Formula  Space group  System  Functional  Energy relative to the unstrained cell [meV/atom]  Uniaxial stress, positive in tension [GPa]
Ca<sub>2</sub>CdIBr<sub>5</sub>  Cm, no. 8  uniaxially strained by +2.4% along [010], zero transverse strain  r²SCAN+D3(BJ)  2.454  0.984